DFT results

r2SCAN+rVV10 gives the reaction Y-O-H* + SiMe3(NMe2) → Y-O-SiMe3* + HNMe2 (next cycle's ligand exchange; following O-H* + YCp3 → O-Y(C5H5)2* + CpH and then O-Y(C5H5)2* + H2O → O-Y(C5H5)(OH)* + CpH and then O-Y(C5H5)(OH)* + H2O → O-Y(OH)2* + CpH; the grafted Y is bonded to three O and one OH of the surface) on SiO2(101) (α-cristobalite, 4.9 single silanols/nm²) (computational cell spanning 1.63 nm^2) (remark: a surface group had already gained or lost an atom, unlike in the equation; the reference surface relaxed to a lower form; the starting fragment isn't quite the equation's) a difference in surface-normal dipole per cell, reacted surface without any gaseous product minus the step's starting surface (positive towards the vacuum) of 0.08 e Å.
r2SCAN+rVV10 predicts that the reaction H2O → OH* + H* (dissociative adsorption) on clean Si(100) p(2×2) with buckled dimers (computational cell spanning 1.18 nm^2) (remark: the path was followed in a higher electronic state) has a surface-normal dipole change per cell (outward positive), from the surface before the step to the adsorbed products of 0.16 e Å.
r2SCAN+rVV10 predicts that the reaction Al-N-H* + SiH2I2 → Al-N-SiH2I* + HI (next cycle's ligand exchange; following N-H* + AlMe3 → N-AlMe2* + CH4 and then N-AlMe2* + NH3 → N-AlMe(NH2)* + CH4 and then N-AlMe(NH2)* + NH3 → N-Al(NH2)2* + CH4; the grafted Al is bonded to one N and two NH2 of the surface) on NH2/NH-terminated β-Si3N4(0001) (6.0 and 6.0 nm⁻², respectively) (computational cell spanning 1.50 nm^2) (remark: the saddle covers only a later part of the step) has a change in the supercell dipole moment along the outward surface normal from the pre-reaction surface to the TS of -1.11 e Å.
r2SCAN+rVV10 predicts that the etch step (*Ge)3GeH + N2O(g) → (*Ge)2GeH-O-*Ge + N2(g) (N2O inserting O into the Ge-Ge back bond) on Ge(111), with one H on each top Ge atom (1.25 nm² cell) has a Δμz per cell (TS − initial surface, z pointing out of the surface) of -0.13 e Å, a Hirshfeld partial charge on the reacting nitrogen in the transition state of 0.10 e, a Hirshfeld partial charge on the reacting oxygen in the transition state of -0.18 e and a post-reaction outward dipole of the simulation cell minus that of the pre-reaction surface (any gas-phase product excluded) of -0.10 e Å.
r2SCAN+rVV10 predicts that the reaction Si2H6(g) → SiH3* + SiH3* (dissociative adsorption; SiH3 goes to the Al atom and SiH3 to the As atom) at two bonded surface atoms (bare Al and bare As) on pristine (110) facet of AlAs (computational cell spanning 1.36 nm^2) has a change in the supercell dipole moment along the outward surface normal from the pre-reaction surface to the TS of -0.06 e Å and a surface-normal dipole change per cell (outward positive), from the surface before the step to the adsorbed products of -0.03 e Å.
r2SCAN+rVV10 gives the reaction Ga(CH3)2* + H* → GaCH3* + CH4(g) (elimination from an adsorbed fragment; the group's CH3 leaves with the other site's H) at the two atoms of one dimer (Ge-Ga(CH3)2 and Ge-H) on otherwise H-covered Si(001)-2×1 (2.36 nm² cell) a change in the supercell dipole moment along the outward surface normal from the pre-reaction surface to the TS of 0.20 e Å, a q_Hirshfeld(reacting Ge) at the TS of -0.04 e, a q_Hirshfeld(reacting H) at the TS of 0.00 e, a q_Hirshfeld(reacting Ga) at the TS of 0.30 e, a q_Hirshfeld(reacting C) at the TS of -0.17 e and a difference in surface-normal dipole per cell, reacted surface without any gaseous product minus the step's starting surface (positive towards the vacuum) of 0.10 e Å.